Relaxed structures from a DFT study of RhCp adsorbed on Si-terminated MnP-type RhSi(011) (axes b < a < c) precovered with 15.2 Si per nm²

They can include metastable forms and reference structures, such as a clean host or a free molecule. Learned potentials proposed many of the starting structures, and made any amorphous part.

A slab (C5H5Rh49Si72), relaxed in rev-vdW-DF2 with the first 48 atoms held:
131
Lattice="13.2151 0 0 -5.5688 11.9845 0 0 0 27.5" pbc="T T F"
Si 12.645 1.027 6
Si 5.431 1.414 6
Si 7.949 4.023 6
Si 0.735 4.41 6
Si 3.253 7.019 6
Si 9.255 7.406 6
Si -1.443 10.016 6
Si 4.559 10.403 6
Rh 10.353 0.718 6.726
Rh 1.421 2.201 6.726
Rh 5.657 3.714 6.726
Rh 9.94 5.197 6.726
Rh 0.961 6.71 6.726
Rh 5.244 8.194 6.726
Rh -3.735 9.707 6.726
Rh 0.548 11.19 6.726
Rh 3.475 0.243 6.992
Rh 7.711 1.756 6.992
Rh -1.221 3.239 6.992
Rh 3.015 4.752 6.992
Rh 7.298 6.235 6.992
Rh -1.681 7.748 6.992
Rh 2.602 9.231 6.992
Rh 6.838 10.744 6.992
Si 3.701 2.543 7.718
Si 9.702 2.93 7.718
Si -0.995 5.539 7.718
Si 5.006 5.926 7.718
Si 7.524 8.535 7.718
Si 0.31 8.922 7.718
Si 2.828 11.531 7.718
Si -4.386 11.918 7.718
Si 0.161 2.173 8.795
Si 6.162 2.559 8.795
Si 8.68 5.169 8.795
Si 1.466 5.556 8.795
Si 3.984 8.165 8.795
Si -3.23 8.552 8.795
Si -0.712 11.161 8.795
Si 5.289 11.548 8.795
Rh 6.848 0.35 9.521
Rh 11.084 1.863 9.521
Rh 2.152 3.346 9.521
Rh 6.388 4.859 9.521
Rh -2.544 6.343 9.521
Rh 1.692 7.856 9.521
Rh 5.975 9.339 9.521
Rh -3.004 10.852 9.521
Rh 4.231 1.405 9.838
Rh 8.443 2.918 9.815
Rh -0.471 4.396 9.772
Rh 3.754 5.916 9.781
Rh 8.047 7.398 9.784
Rh -0.951 8.904 9.772
Rh 3.362 10.405 9.785
Rh 7.583 11.92 9.782
Si 1.058 10.092 10.434
Si 9.087 0.727 10.515
Si 1.945 1.068 10.519
Si 4.424 3.712 10.503
Si 10.463 4.072 10.471
Si -0.269 6.692 10.518
Si 5.755 7.073 10.475
Si 8.241 9.719 10.456
Si 5.666 0.395 11.649
Si 11.639 0.743 11.576
Si 0.954 3.386 11.582
Si 6.931 3.726 11.627
Si 9.416 6.339 11.585
Si 2.199 6.741 11.57
Si 4.754 9.355 11.6
Si -2.464 9.766 11.63
Rh 2.432 9.039 12.213
Rh -1.347 3.095 12.31
Rh 2.939 4.587 12.345
Rh 7.095 6.055 12.322
Rh -1.767 7.516 12.318
Rh 6.769 10.509 12.293
Rh 8.785 8.507 12.437
Rh 3.303 0.067 12.519
Rh 7.633 1.575 12.532
Rh 9.194 4.074 12.531
Rh 4.475 7.109 12.549
Rh -0.203 10.042 12.459
Rh 4.077 11.521 12.515
Rh 0.659 1.101 12.585
Rh 4.947 2.567 12.585
Rh 0.297 5.583 12.615
Si -2.083 5.341 13.236
Si 10.025 1.817 13.28
Si 2.664 2.345 13.324
Si 5.237 4.87 13.324
Si 6.508 8.257 13.309
Si -4.264 10.81 13.313
Si 0.569 7.897 13.398
Si 1.775 11.216 13.361
Si 3.104 8.159 14.284
Si -0.76 1.944 14.429
Si 1.799 4.467 14.514
Si -0.983 11.14 14.495
Si 6.468 1.367 14.702
Si -0.528 4.233 14.725
Si -2.153 7.594 14.727
Si 6.725 10.389 14.746
Si 3.513 5.972 14.849
Si 7.094 6.131 14.753
Si 2.607 0.343 14.94
Si 9.021 4.831 14.882
Si 9.035 8.658 14.926
Si 4.764 11.527 14.867
Si 8.475 2.583 14.966
Si 4.817 2.918 15.104
Si -0.37 8.957 15.368
Si 3.036 10.168 15.392
Rh 0.999 11.223 15.683
Si 10.525 1.614 15.872
Si 2.599 2.555 15.882
Si -2.184 5.51 15.901
Si 6.856 8.23 15.876
Si -4.445 10.769 15.906
Si 5.369 5.034 15.975
C -0.156 9.002 17.375
C 0.831 10.106 17.64
H 0.089 7.987 17.715
H -2.411 9.049 17.669
C -1.466 9.59 17.722
C 0.088 11.284 17.888
H 1.832 9.911 18.018
C -1.316 10.93 17.958
H -2.122 11.637 18.152
H 6.073 0.232 18.269

A slab (C5H5Rh49Si72), relaxed in rev-vdW-DF2 with the first 48 atoms held:
131
Lattice="13.2151 0 0 -5.5688 11.9845 0 0 0 27.5" pbc="T T F"
Si 12.645 1.027 6
Si 5.431 1.414 6
Si 7.949 4.023 6
Si 0.735 4.41 6
Si 3.253 7.019 6
Si 9.255 7.406 6
Si -1.443 10.016 6
Si 4.559 10.403 6
Rh 10.353 0.718 6.726
Rh 1.421 2.201 6.726
Rh 5.657 3.714 6.726
Rh 9.94 5.197 6.726
Rh 0.961 6.71 6.726
Rh 5.244 8.194 6.726
Rh -3.735 9.707 6.726
Rh 0.548 11.19 6.726
Rh 3.475 0.243 6.992
Rh 7.711 1.756 6.992
Rh -1.221 3.239 6.992
Rh 3.015 4.752 6.992
Rh 7.298 6.235 6.992
Rh -1.681 7.748 6.992
Rh 2.602 9.231 6.992
Rh 6.838 10.744 6.992
Si 3.701 2.543 7.718
Si 9.702 2.93 7.718
Si -0.995 5.539 7.718
Si 5.006 5.926 7.718
Si 7.524 8.535 7.718
Si 0.31 8.922 7.718
Si 2.828 11.531 7.718
Si -4.386 11.918 7.718
Si 0.161 2.173 8.795
Si 6.162 2.559 8.795
Si 8.68 5.169 8.795
Si 1.466 5.556 8.795
Si 3.984 8.165 8.795
Si -3.23 8.552 8.795
Si -0.712 11.161 8.795
Si 5.289 11.548 8.795
Rh 6.848 0.35 9.521
Rh 11.084 1.863 9.521
Rh 2.152 3.346 9.521
Rh 6.388 4.859 9.521
Rh -2.544 6.343 9.521
Rh 1.692 7.856 9.521
Rh 5.975 9.339 9.521
Rh -3.004 10.852 9.521
Rh 4.225 1.402 9.838
Rh 8.441 2.924 9.809
Rh -0.474 4.395 9.769
Rh 3.749 5.911 9.761
Rh 8.043 7.396 9.79
Rh -0.94 8.925 9.804
Rh 3.361 10.399 9.802
Rh 7.588 11.92 9.785
Si 9.084 0.74 10.472
Si 1.948 1.065 10.524
Si 4.425 3.714 10.494
Si 10.46 4.074 10.474
Si -0.281 6.7 10.491
Si 5.744 7.061 10.505
Si 8.247 9.719 10.452
Si 1.063 10.081 10.502
Si 5.644 0.409 11.629
Si 11.664 0.747 11.572
Si 0.952 3.37 11.572
Si 6.926 3.74 11.621
Si 9.417 6.336 11.588
Si 2.237 6.769 11.562
Si 4.772 9.33 11.627
Si -2.448 9.802 11.649
Rh -1.354 3.079 12.3
Rh 2.937 4.605 12.328
Rh 7.115 6.051 12.349
Rh -1.777 7.53 12.346
Rh 2.47 9.062 12.317
Rh 6.792 10.514 12.304
Rh 8.798 8.508 12.426
Rh 4.124 11.516 12.424
Rh 7.638 1.576 12.532
Rh 9.187 4.048 12.533
Rh 0.265 5.534 12.542
Rh 3.315 0.095 12.56
Rh 0.667 1.108 12.592
Rh 4.937 2.588 12.605
Rh 4.5 7.12 12.566
Rh -0.175 10.064 12.594
Si -2.1 5.331 13.223
Si 0.499 7.822 13.196
Si 10.033 1.786 13.281
Si 2.645 2.382 13.341
Si 5.241 4.886 13.306
Si 6.54 8.254 13.319
Si -4.25 10.819 13.311
Si 1.862 11.241 13.25
Si -0.773 1.93 14.431
Si 6.254 1.385 14.537
Si 1.789 4.501 14.509
Si -0.815 11.441 14.54
Si 2.387 8.111 14.589
Si -0.529 4.22 14.697
Si 3.496 6.057 14.688
Si 7.09 6.117 14.783
Si -1.992 7.666 14.805
Si 6.665 10.345 14.777
Si 4.63 11.428 14.846
Si 8.988 4.772 14.881
Si 9.159 8.704 14.873
Si 2.586 0.379 14.953
Si 8.412 2.491 14.958
Si 4.753 3.003 15.178
Si -0.244 9.211 15.269
Si 2.554 10.569 15.375
Si 10.499 1.532 15.829
Si 2.523 2.596 15.884
Si -2.178 5.513 15.85
Si 7.038 8.216 15.91
Si -4.461 10.775 15.91
Si 5.273 5.142 15.965
Rh 1.629 8.971 16.645
H 2.346 6.204 17.747
H -0.196 7.033 18.112
C 2.038 7.191 18.086
C 0.701 7.628 18.273
H 4.003 8.248 18.387
C 2.916 8.274 18.422
C 0.739 8.995 18.725
C 2.111 9.382 18.833
H -0.122 9.604 18.986
H 2.477 10.347 19.173

A slab (C5H5Rh49Si72), relaxed in rev-vdW-DF2 with the first 48 atoms held:
131
Lattice="13.2151 0 0 -5.5688 11.9845 0 0 0 27.5" pbc="T T F"
Si 12.645 1.027 6
Si 5.431 1.414 6
Si 7.949 4.023 6
Si 0.735 4.41 6
Si 3.253 7.019 6
Si 9.255 7.406 6
Si -1.443 10.016 6
Si 4.559 10.403 6
Rh 10.353 0.718 6.726
Rh 1.421 2.201 6.726
Rh 5.657 3.714 6.726
Rh 9.94 5.197 6.726
Rh 0.961 6.71 6.726
Rh 5.244 8.194 6.726
Rh -3.735 9.707 6.726
Rh 0.548 11.19 6.726
Rh 3.475 0.243 6.992
Rh 7.711 1.756 6.992
Rh -1.221 3.239 6.992
Rh 3.015 4.752 6.992
Rh 7.298 6.235 6.992
Rh -1.681 7.748 6.992
Rh 2.602 9.231 6.992
Rh 6.838 10.744 6.992
Si 3.701 2.543 7.718
Si 9.702 2.93 7.718
Si -0.995 5.539 7.718
Si 5.006 5.926 7.718
Si 7.524 8.535 7.718
Si 0.31 8.922 7.718
Si 2.828 11.531 7.718
Si -4.386 11.918 7.718
Si 0.161 2.173 8.795
Si 6.162 2.559 8.795
Si 8.68 5.169 8.795
Si 1.466 5.556 8.795
Si 3.984 8.165 8.795
Si -3.23 8.552 8.795
Si -0.712 11.161 8.795
Si 5.289 11.548 8.795
Rh 6.848 0.35 9.521
Rh 11.084 1.863 9.521
Rh 2.152 3.346 9.521
Rh 6.388 4.859 9.521
Rh -2.544 6.343 9.521
Rh 1.692 7.856 9.521
Rh 5.975 9.339 9.521
Rh -3.004 10.852 9.521
Rh 4.235 1.408 9.819
Rh 8.443 2.926 9.8
Rh -0.474 4.395 9.773
Rh 3.76 5.915 9.772
Rh 8.045 7.397 9.794
Rh -0.94 8.922 9.813
Rh 3.362 10.406 9.765
Rh 7.584 11.918 9.779
Si 9.086 0.732 10.474
Si 1.96 1.061 10.516
Si 4.431 3.71 10.486
Si 10.458 4.074 10.473
Si -0.285 6.696 10.503
Si 5.749 7.066 10.506
Si 8.251 9.717 10.461
Si 1.033 10.11 10.488
Si 2.219 6.704 11.545
Si 5.636 0.363 11.649
Si 11.647 0.738 11.57
Si 0.939 3.353 11.573
Si 6.923 3.729 11.624
Si 9.413 6.334 11.591
Si 4.789 9.325 11.604
Si -2.432 9.786 11.667
Rh 2.445 9.02 12.136
Rh -1.369 3.089 12.31
Rh 2.935 4.561 12.305
Rh 7.088 6.055 12.344
Rh -1.769 7.508 12.341
Rh 6.791 10.51 12.31
Rh 3.272 0.105 12.447
Rh 8.81 8.507 12.439
Rh 4.119 11.48 12.429
Rh 0.626 1.1 12.55
Rh 7.652 1.546 12.463
Rh 9.179 4.059 12.525
Rh 4.944 2.563 12.581
Rh 0.281 5.535 12.564
Rh 4.465 7.127 12.603
Rh -0.189 10.082 12.66
Si -2.099 5.321 13.239
Si 0.584 7.836 13.235
Si 10.017 1.768 13.268
Si 2.642 2.32 13.329
Si 5.207 4.884 13.335
Si 6.545 8.27 13.326
Si -4.23 10.849 13.299
Si 1.91 11.159 13.315
Si 2.922 8.319 14.331
Si -0.79 1.872 14.417
Si 6.299 1.431 14.46
Si 1.802 4.474 14.483
Si -0.538 4.168 14.695
Si 3.465 6.081 14.805
Si 7.081 6.126 14.782
Si -2.105 7.545 14.784
Si 6.629 10.412 14.77
Si 2.911 0.251 14.882
Si 8.406 2.498 14.941
Si 8.965 4.76 14.879
Si 9.116 8.714 14.905
Si -0.388 11.332 14.878
Si 4.468 11.36 14.921
Si 4.759 2.997 15.156
Si -0.168 8.783 15.228
Si 2.408 10.328 15.534
Si 10.452 1.495 15.81
Si 2.539 2.492 15.841
Si -4.388 10.846 15.842
Si -2.216 5.428 15.882
Si 6.978 8.247 15.88
Si 5.291 5.121 15.973
Rh 0.47 10.275 16.824
H 4.914 0.729 18.191
H -2.148 10.458 18.331
C -0.286 11.718 18.43
C -1.075 10.524 18.5
C 1.062 11.371 18.727
H 7.474 0.071 18.77
C -0.211 9.442 18.866
H -0.513 8.409 19.013
C 1.108 9.955 18.998
H 1.992 9.39 19.28

A slab (C5H5Rh49Si72), relaxed in rev-vdW-DF2 with the first 48 atoms held:
131
Lattice="13.2151 0 0 -5.5688 11.9845 0 0 0 27.5" pbc="T T F"
Si 12.645 1.027 6
Si 5.431 1.414 6
Si 7.949 4.023 6
Si 0.735 4.41 6
Si 3.253 7.019 6
Si 9.255 7.406 6
Si -1.443 10.016 6
Si 4.559 10.403 6
Rh 10.353 0.718 6.726
Rh 1.421 2.201 6.726
Rh 5.657 3.714 6.726
Rh 9.94 5.197 6.726
Rh 0.961 6.71 6.726
Rh 5.244 8.194 6.726
Rh -3.735 9.707 6.726
Rh 0.548 11.19 6.726
Rh 3.475 0.243 6.992
Rh 7.711 1.756 6.992
Rh -1.221 3.239 6.992
Rh 3.015 4.752 6.992
Rh 7.298 6.235 6.992
Rh -1.681 7.748 6.992
Rh 2.602 9.231 6.992
Rh 6.838 10.744 6.992
Si 3.701 2.543 7.718
Si 9.702 2.93 7.718
Si -0.995 5.539 7.718
Si 5.006 5.926 7.718
Si 7.524 8.535 7.718
Si 0.31 8.922 7.718
Si 2.828 11.531 7.718
Si -4.386 11.918 7.718
Si 0.161 2.173 8.795
Si 6.162 2.559 8.795
Si 8.68 5.169 8.795
Si 1.466 5.556 8.795
Si 3.984 8.165 8.795
Si -3.23 8.552 8.795
Si -0.712 11.161 8.795
Si 5.289 11.548 8.795
Rh 6.848 0.35 9.521
Rh 11.084 1.863 9.521
Rh 2.152 3.346 9.521
Rh 6.388 4.859 9.521
Rh -2.544 6.343 9.521
Rh 1.692 7.856 9.521
Rh 5.975 9.339 9.521
Rh -3.004 10.852 9.521
Rh 4.225 1.402 9.838
Rh 8.441 2.924 9.81
Rh -0.474 4.395 9.77
Rh 3.748 5.91 9.761
Rh 8.043 7.396 9.79
Rh -0.94 8.925 9.805
Rh 3.361 10.4 9.801
Rh 7.588 11.92 9.786
Si 9.084 0.74 10.472
Si 1.949 1.065 10.523
Si 4.425 3.714 10.494
Si 10.46 4.074 10.474
Si -0.281 6.7 10.491
Si 5.744 7.061 10.506
Si 8.246 9.719 10.452
Si 1.062 10.082 10.501
Si 5.644 0.408 11.629
Si 11.663 0.747 11.572
Si 0.951 3.369 11.572
Si 6.926 3.739 11.621
Si 9.417 6.335 11.588
Si 2.238 6.768 11.561
Si 4.772 9.33 11.627
Si -2.448 9.802 11.649
Rh -1.354 3.078 12.301
Rh 2.937 4.605 12.327
Rh 7.114 6.051 12.348
Rh -1.778 7.529 12.345
Rh 2.47 9.061 12.313
Rh 6.791 10.514 12.305
Rh 8.798 8.507 12.426
Rh 4.123 11.515 12.424
Rh 7.638 1.575 12.534
Rh 9.188 4.048 12.534
Rh 0.265 5.533 12.542
Rh 3.314 0.095 12.56
Rh 0.668 1.108 12.591
Rh 4.938 2.588 12.605
Rh 4.5 7.121 12.569
Rh -0.175 10.064 12.594
Si -2.1 5.33 13.224
Si 0.5 7.821 13.194
Si 10.033 1.785 13.281
Si 2.645 2.382 13.34
Si 5.24 4.886 13.307
Si 6.541 8.254 13.32
Si -4.25 10.818 13.311
Si 1.863 11.239 13.252
Si -0.773 1.929 14.431
Si 6.256 1.385 14.538
Si 1.79 4.498 14.508
Si -0.814 11.443 14.539
Si 2.394 8.113 14.582
Si -0.528 4.219 14.697
Si 3.495 6.054 14.693
Si 7.091 6.116 14.781
Si -1.991 7.668 14.804
Si 6.667 10.347 14.778
Si 4.631 11.428 14.845
Si 8.991 4.773 14.883
Si 9.157 8.703 14.874
Si 2.586 0.379 14.953
Si 8.414 2.492 14.959
Si 4.754 3.001 15.178
Si -0.243 9.214 15.262
Si 2.555 10.569 15.381
Si 10.5 1.532 15.83
Si 2.524 2.596 15.884
Si -2.174 5.515 15.854
Si 7.034 8.215 15.908
Si -4.457 10.774 15.912
Si 5.276 5.138 15.964
Rh 1.629 8.961 16.64
H 1.502 6.088 17.668
C 1.588 7.11 18.032
H 3.813 7.445 18.096
H -0.549 7.717 18.323
C 2.808 7.827 18.259
C 0.508 7.971 18.375
C 2.476 9.125 18.756
C 1.051 9.222 18.826
H 3.185 9.897 19.043
H 0.481 10.075 19.184

A slab (C5H5Rh49Si72), relaxed in rev-vdW-DF2 with the first 48 atoms held:
131
Lattice="13.2151 0 0 -5.5688 11.9845 0 0 0 27.5" pbc="T T F"
Si 12.645 1.027 6
Si 5.431 1.414 6
Si 7.949 4.023 6
Si 0.735 4.41 6
Si 3.253 7.019 6
Si 9.255 7.406 6
Si -1.443 10.016 6
Si 4.559 10.403 6
Rh 10.353 0.718 6.726
Rh 1.421 2.201 6.726
Rh 5.657 3.714 6.726
Rh 9.94 5.197 6.726
Rh 0.961 6.71 6.726
Rh 5.244 8.194 6.726
Rh -3.735 9.707 6.726
Rh 0.548 11.19 6.726
Rh 3.475 0.243 6.992
Rh 7.711 1.756 6.992
Rh -1.221 3.239 6.992
Rh 3.015 4.752 6.992
Rh 7.298 6.235 6.992
Rh -1.681 7.748 6.992
Rh 2.602 9.231 6.992
Rh 6.838 10.744 6.992
Si 3.701 2.543 7.718
Si 9.702 2.93 7.718
Si -0.995 5.539 7.718
Si 5.006 5.926 7.718
Si 7.524 8.535 7.718
Si 0.31 8.922 7.718
Si 2.828 11.531 7.718
Si -4.386 11.918 7.718
Si 0.161 2.173 8.795
Si 6.162 2.559 8.795
Si 8.68 5.169 8.795
Si 1.466 5.556 8.795
Si 3.984 8.165 8.795
Si -3.23 8.552 8.795
Si -0.712 11.161 8.795
Si 5.289 11.548 8.795
Rh 6.848 0.35 9.521
Rh 11.084 1.863 9.521
Rh 2.152 3.346 9.521
Rh 6.388 4.859 9.521
Rh -2.544 6.343 9.521
Rh 1.692 7.856 9.521
Rh 5.975 9.339 9.521
Rh -3.004 10.852 9.521
Rh 4.23 1.405 9.83
Rh 8.447 2.919 9.82
Rh -0.472 4.398 9.777
Rh 3.759 5.916 9.777
Rh 8.053 7.402 9.792
Rh -0.952 8.904 9.785
Rh 3.361 10.408 9.788
Rh 7.582 11.921 9.786
Si 1.048 10.095 10.447
Si 9.092 0.726 10.514
Si 1.942 1.076 10.505
Si 4.428 3.712 10.495
Si 10.462 4.077 10.484
Si -0.287 6.695 10.52
Si 5.76 7.072 10.483
Si 8.241 9.722 10.455
Si 5.659 0.386 11.636
Si 11.643 0.752 11.582
Si 0.956 3.382 11.577
Si 6.945 3.731 11.631
Si 9.44 6.343 11.598
Si 2.22 6.738 11.551
Si 4.767 9.362 11.604
Si -2.465 9.764 11.62
Rh 2.44 9.049 12.205
Rh -1.343 3.097 12.324
Rh 2.952 4.591 12.33
Rh 7.107 6.056 12.333
Rh 6.774 10.519 12.308
Rh -1.761 7.525 12.381
Rh 8.796 8.508 12.435
Rh 3.3 0.084 12.485
Rh 7.622 1.551 12.511
Rh -0.216 10.012 12.513
Rh 4.083 11.525 12.53
Rh 0.667 1.108 12.588
Rh 4.957 2.567 12.567
Rh 9.203 4.072 12.555
Rh 0.303 5.571 12.597
Rh 4.485 7.119 12.571
Si 10.026 1.819 13.292
Si 2.675 2.362 13.305
Si 5.247 4.869 13.32
Si -2.07 5.346 13.264
Si 0.606 7.852 13.309
Si 6.528 8.262 13.317
Si -4.258 10.814 13.304
Si 1.773 11.225 13.365
Si 3.074 8.158 14.281
Si -0.74 1.944 14.435
Si -0.98 11.24 14.426
Si 1.822 4.482 14.504
Si 6.588 1.434 14.744
Si -0.497 4.231 14.742
Si 3.535 5.986 14.849
Si 7.112 6.146 14.762
Si -2.023 7.646 14.839
Si 6.707 10.378 14.767
Si 2.571 0.376 14.915
Si 9.073 4.899 14.899
Si 9.128 8.676 14.898
Si 4.723 11.515 14.897
Si 8.561 2.656 15.025
Si 4.873 2.929 15.092
Si -0.17 9.063 15.185
Si 2.95 10.174 15.415
Rh 0.945 11.281 15.747
Si 10.564 1.599 15.895
Si 2.637 2.579 15.854
Si -2.12 5.532 15.934
Si 6.969 8.24 15.899
Si -4.438 10.772 15.908
Si 5.388 5.046 15.979
C -0.044 11.838 17.771
C 5.563 1.293 17.943
H 4.694 1.948 17.896
H -0.952 11.24 17.858
C 1.283 11.359 18.018
C 7.682 0.525 18.238
C 6.877 1.684 18.212
H 7.228 2.708 18.335
H 1.544 10.344 18.309
H 8.756 0.494 18.418
